When unstrained PbS (rock salt, Fm-3m) is measured, the density is 7.6 g/cm³ (300 K). At the GGA-PBE level, galena (PbS) [Fm-3m] (-0.5% biaxial strain in the (001) plane) shows a density of 7.388 g/cm³, a mean distance to the nearest neighbour of 2.989 Å, a shortest distance from S to its first shell of neighbours of 2.989 Å, a longest distance from S to its first shell of neighbours of 3.009 Å and a strain normal to the (001) plane of 0.150 %.